DFT results

[r2SCAN with hybrid band edges] Ga₂Hf₂O₇/InGaAs₂ heterojunction (remark: a learned potential made the glass; this method failed its lab check): conduction band offset (Ga₂Hf₂O₇ relative to InGaAs₂) = 2.146 eV, valence band offset (barrier for holes) = 2.93 eV
[r2SCAN+rVV10 with HSE06 band edges] Pm3̄m ScPt(110) contact on Fm3̄m SrO(100) (remark: this method failed a lab check: a barrier's change between two metals on one substrate): ΦBn = 0.94 eV, ΦBp = 3.84 eV